Simulation summary

Q: What does ωB97M-V/SMD//B3LYP-D4 give for the aqueous cleavage of the Ge-H bond of Ge(GeH3)3-H (a cluster model of germanium) by HF with H3O⁺ (3 further explicit waters, etchant at 1 mol/L, its parts already together, direct path with no adduct) (remark: this method missed its lab check)?
A: The Gibbs free energy of the reactant complex relative to the separated reactants at 25 °C is 25.7 kJ mol⁻¹, the Gibbs energy of activation Δ‡G from separated reactants (germanium–fluorine bond formation, germanium–hydrogen bond cleavage and 3 hydrogen transfers, T = 25 °C) is 130.0 kJ mol⁻¹ and the Gibbs free energy of the product complex relative to the separated reactants at 25 °C is 9.3 kJ mol⁻¹.